Computed values

With r²SCAN, we obtain for Al₂BGa₃N₆ in P3m1 a hole conductivity effective mass (directional harmonic mean) of 0.643 m0.
With r2SCAN+D4, we obtain for MgHg3Zn2S2Se4 in P1 a hole conductivity effective mass (directional harmonic mean) of 0.220 m0 and a ΔH_mix relative to Mg₂ZnSSe₂ (Imm2) and Hg₂ZnSSe₂ (Imm2) of 2.367 meV per atom.
Calculations on Cl₂HfS₂ in P1̄ with HLE17 yield a hole conductivity effective mass (directional harmonic mean) of 3.630 m0.
With r2SCAN+SOC, we obtain for Al₂BGaSb₄ in Pm a hole conductivity effective mass (directional harmonic mean) of 0.118 m0.
Calculations on LiAgAl2Se4 in I-4 with r²SCAN yield a hole conductivity effective mass (directional harmonic mean) of 1.442 m0.
With r²SCAN, we obtain for CdPb₄STe₄ in R3̄m a hole conductivity effective mass (directional harmonic mean) of 0.262 m0.
Calculations on AsBaHgNa in F4̄3m with TASK yield a hole conductivity effective mass (directional harmonic mean) of 0.581 m0.
Calculations on Ga₂Se₅ in I4/m with HSE06 (remark: doubtful) yield a hole conductivity effective mass (directional harmonic mean) of 0.610 m0.
With PBEsol, we obtain for La₂O₂Pt in I4/mmm a hole conductivity effective mass (directional harmonic mean) of 0.350 m0.
With LDA, we obtain for Cs3RbN6Cl2 in P4 (remark: doubtful) a hole conductivity effective mass (directional harmonic mean) of 2.163 m0.
With vdW-DF2, we obtain for BaCuLaS₂Se in Cmcm a hole conductivity effective mass (directional harmonic mean) of 0.834 m0.
Calculations on Au₂I₄RbTl in I222 with r2SCAN+D3(BJ) yield a hole conductivity effective mass (directional harmonic mean) of 3.320 m0.
Calculations on In2Ga2P3Sb in Cmm2 with MS1 yield a hole conductivity effective mass (directional harmonic mean) of 0.119 m0.
Calculations on AsKSr in F4̄3m with MS2 yield a hole conductivity effective mass (directional harmonic mean) of 1.383 m0.
With LDA, we obtain for HgPbS₄Zn₂ in R3m a hole conductivity effective mass (directional harmonic mean) of 0.494 m0.
Calculations on Cl₄KO₂RbRu in I4̄m2 with AM05 yield a hole conductivity effective mass (directional harmonic mean) of 2.842 m0 and a max. Γ phonon freq. (computed cell) of 914.6 cm-1.
With PBEsol, we obtain for Cl₄Cs₂O₂Os in C2/m (remark: doubtful) a hole conductivity effective mass (directional harmonic mean) of 4.115 m0.
Calculations on GeSe₅Zn₄ in I4 with vdW-DF2 (remark: doubtful) yield a hole conductivity effective mass (directional harmonic mean) of 0.480 m0.
Calculations on BiBr₄Lu₃O₄ in I4mm with PBEsol yield a hole conductivity effective mass (directional harmonic mean) of 1.219 m0.
With r2SCAN+rVV10, we obtain for Ge₂HfO₄ in P4₂/mbc (remark: doubtful) a hole conductivity effective mass (directional harmonic mean) of 1.767 m0.
With r²SCAN, we obtain for Al₄AsGa₂Sb₅ in R3 a hole conductivity effective mass (directional harmonic mean) of 0.191 m0, a max. Γ phonon freq. (computed cell) of 327.3 cm-1 and a ΔH_mix relative to Al₂GaSb₃ (R3) and Al₂GaAs₃ (R3) of 3.409 meV per atom.
With PBEsol, we obtain for Al₂AsIn₂PSb₂ in Pmm2 (remark: doubtful: the gap is so narrow that the bands may be inverted) a hole conductivity effective mass (directional harmonic mean) of 0.082 m0.
Calculations on Ca₂NbO₆Sc in Fm3̄m with LDA (remark: doubtful) yield a hole conductivity effective mass (directional harmonic mean) of 1.266 m0.
Calculations on Cl₆GeKTl in F4̄3m with mTASK (remark: doubtful) yield a hole conductivity effective mass (directional harmonic mean) of 2.001 m0.